Relaxed structures from a DFT study of a free-standing 0.87 nm diameter [010] nanowire of PdSi (Pnma); 14 atoms per repeat

They can include metastable forms, forms that only their symmetry keeps from distorting, and reference structures, such as a clean host or a free molecule. Many lattices were held, and may come from another functional.

A wire (7 Pd and 7 Si atoms), relaxed in PBEsol:
14
Lattice="3.4497 0 0 0 19.1 0 0 -9.55 16.5411" pbc="T F F"
Pd 0.862 4.26 5.095
Si 2.587 5.817 5.592
Si 0.862 7.546 6.123
Si 0.862 2.225 6.439
Pd 2.587 3.996 7.211
Pd 2.587 1.28 7.699
Pd 2.587 6.802 7.874
Si 0.862 5.06 8.526
Si 2.587 2.895 9.484
Si 2.587 8.564 9.683
Pd 0.862 1.424 9.944
Pd 0.862 6.948 10.024
Pd 0.862 4.149 10.773
Si 2.587 5.883 11.319

A wire (7 Pd and 7 Si atoms), relaxed in r2SCAN:
14
Lattice="3.4497 0 0 0 19.1 0 0 -9.55 16.5411" pbc="T F F"
Pd 0.862 4.258 5.063
Si 2.587 5.822 5.577
Si 0.862 7.548 6.015
Si 0.862 2.218 6.401
Pd 2.587 4.008 7.214
Pd 2.587 1.288 7.69
Pd 2.587 6.828 7.855
Si 0.862 5.075 8.537
Si 2.587 2.884 9.491
Si 2.587 8.547 9.731
Pd 0.862 1.401 9.995
Pd 0.862 6.936 10.05
Pd 0.862 4.139 10.785
Si 2.587 5.898 11.384
